First-principles data

[PET-OMat-S (machine-learned potential)] ordered PdSi0.25Ge0.75 (space group Pm, no. 6): cell volume per atom = 16.2 Å³ per atom